Compound  Symmetry  System  Functional  Remark  Result
HfZrCTe  P63mc  point defect P_{Te}, substituted fraction x = 1/8  r2SCAN+D3(BJ)  -  average DOS within approximately ±0.4 eV of the Fermi level 0.204 states/eV per atom
Nb3Ru  Pm-3n  -  TM  -  average DOS within approximately ±0.4 eV of the Fermi level 0.753 states/eV per atom
AuCuSi  F-43m  point defect V_{Au} (q = 0), cell size N_atoms = 24  r2SCAN+D3(BJ)  doubtful: the cell's symmetry or starting geometry may have kept it from a lower structure  average DOS within approximately ±0.4 eV of the Fermi level 0.360 states/eV per atom
Ta4PtNi  P4/mcc  -  HSE06 hybrid DFT  -  average DOS within approximately ±0.4 eV of the Fermi level 0.610 states/eV per atom
Mo4Pt3Ag  Cmm2  neutral Ag vacancy, 32-atom cell  DFT (PBEsol)  -  average DOS within approximately ±0.4 eV of the Fermi level 0.700 states/eV per atom
RuNiGaAl  Pmmm  -  optB88-vdW  -  average DOS within approximately ±0.4 eV of the Fermi level 0.337 states/eV per atom
LiEuH3  Pm-3m  -  HSE06 hybrid DFT  -  average DOS within approximately ±0.4 eV of the Fermi level 0.002 states/eV per atom; largest atomic spin magnetic moment 6.869 Bohr magnetons
W2Ru3Co3  P-6m2  point defect W_{Co} (q = 0), cell size N_atoms = 24  mBEEF  -  average DOS within approximately ±0.4 eV of the Fermi level 0.816 states/eV per atom
CuSbSnS4  Imma  point defect Cu_{i} (q = 0), cell size N_atoms = 28  HSE06 hybrid DFT  -  average DOS within approximately ±0.4 eV of the Fermi level 0.141 states/eV per atom
HfTaPd6  P63/mmc  neutral Pd-on-Ta antisite, 48-atom cell  HSE06 hybrid DFT  -  average DOS within approximately ±0.4 eV of the Fermi level 0.196 states/eV per atom
CaMg14Hf  P-6m2  -  HSE06 hybrid DFT  -  average DOS within approximately ±0.4 eV of the Fermi level 0.461 states/eV per atom
L10 CoPt  P4/mmm  Y substituting for Pt, 1 in 16  r2SCAN meta-GGA  -  average DOS within approximately ±0.4 eV of the Fermi level 0.797 states/eV per atom; spin polarization ratio near the Fermi energy -63.12 %; total magnetization of the cell 37.52 Bohr magnetons; largest atomic spin magnetic moment 2.154 Bohr magnetons
Ag4Cu  I4/mmm  point defect Cu_{Ag} (q = 0) (next to 8 Ag and 4 Cu), cell size N_atoms = 25  rev-vdW-DF2  -  average DOS within approximately ±0.4 eV of the Fermi level 0.265 states/eV per atom
TaMo2Si6  C222  point defect V_{Ta} (q = 0), cell size N_atoms = 36  HSE06 hybrid DFT  -  average DOS within approximately ±0.4 eV of the Fermi level 0.255 states/eV per atom
Ag3AsO4  P-43n  point defect Zn_{As}, substituted fraction x = 1/4  HSE06 hybrid DFT  -  average DOS within approximately ±0.4 eV of the Fermi level 0.353 states/eV per atom
ZrMn2B2  I4/mmm  point defect V_{Zr} (q = 0), cell size N_atoms = 25  r2SCAN meta-GGA  -  average DOS within approximately ±0.4 eV of the Fermi level 0.615 states/eV per atom; spin polarization ratio near the Fermi energy 0.59 %; total magnetization of the cell 19.33 Bohr magnetons; largest atomic spin magnetic moment 2.217 Bohr magnetons
Ti4WIn3  P4/mmm  -  rev-vdW-DF2  -  average DOS within approximately ±0.4 eV of the Fermi level 0.776 states/eV per atom
AuCu6Ga  P-6m2  point defect V_{Cu} (q = 0) (site 2 of 2), cell size N_atoms = 24  DFT-LDA  -  average DOS within approximately ±0.4 eV of the Fermi level 0.287 states/eV per atom
HfRh6Si4  P-6m2  neutral Si vacancy (9-fold site), 33-atom cell  r2SCAN meta-GGA  -  average DOS within approximately ±0.4 eV of the Fermi level 0.431 states/eV per atom
Sn2S3Te  P3m1  -  HSE06+D3(BJ)  -  average DOS within approximately ±0.4 eV of the Fermi level 0.147 states/eV per atom
FeCoPt6  Fm-3m  -  HSE06 hybrid DFT  -  average DOS within approximately ±0.4 eV of the Fermi level 0.414 states/eV per atom; spin polarization ratio near the Fermi energy 12.06 %; modulus of rigidity (Hill average) 93.50 GPa; VRH-averaged elastic modulus E 247.7 GPa; C11 310.4 GPa; C12 197.6 GPa
SnSTe  Imma  -  r2SCAN meta-GGA  -  average DOS within approximately ±0.4 eV of the Fermi level 0.201 states/eV per atom
CoSn2  I4/mcm  point defect Sb_{Sn}, substituted fraction x = 1/16  HSE06 hybrid DFT  -  average DOS within approximately ±0.4 eV of the Fermi level 0.338 states/eV per atom
Ti2CAs  R-3m  -  r2SCAN+rVV10  -  average DOS within approximately ±0.4 eV of the Fermi level 0.536 states/eV per atom
Sc12ZrIn3  P4/mmm  Zn substituting for In (site 2 of 2), 1 in 6  r2SCAN meta-GGA  -  average DOS within approximately ±0.4 eV of the Fermi level 1.314 states/eV per atom
BaPdGa  P63/mmc  neutral O interstitial, 24-atom cell  r2SCAN-L  -  average DOS within approximately ±0.4 eV of the Fermi level 0.704 states/eV per atom
TiTaAlN  P-6m2  point defect Ti_{Ta} (q = 0), cell size N_atoms = 32  HSE06 hybrid DFT  -  average DOS within approximately ±0.4 eV of the Fermi level 0.325 states/eV per atom
Ti2Pt9In  P4/mmm  point defect Mo_{Ti}, substituted fraction x = 1/4  r2SCAN meta-GGA  -  average DOS within approximately ±0.4 eV of the Fermi level 0.481 states/eV per atom; spin polarization ratio near the Fermi energy 10.85 %; total magnetization of the cell 0.722 Bohr magnetons; largest atomic spin magnetic moment 0.580 Bohr magnetons
Cr2InSe4  I41/amd  -  DFT-LDA  -  average DOS within approximately ±0.4 eV of the Fermi level 0.358 states/eV per atom; spin polarization ratio near the Fermi energy 30.06 %; largest atomic spin magnetic moment 3.439 Bohr magnetons
InSn3Te4  P4/mmm  point defect Pb_{Sn} (site 1 of 2), substituted fraction x = 1/12  r2SCAN meta-GGA  -  average DOS within approximately ±0.4 eV of the Fermi level 0.238 states/eV per atom
Sn3Ge13  Cm  point defect V_{Ge} (q = 0) (site 4 of 13), cell size N_atoms = 48  r2SCAN meta-GGA  -  average DOS within approximately ±0.4 eV of the Fermi level 0.142 states/eV per atom
Y3Au2Al3  P-62m  point defect Pt_{Au}, 25% Pt substitution  DFT (PBEsol)  -  average DOS within approximately ±0.4 eV of the Fermi level 0.649 states/eV per atom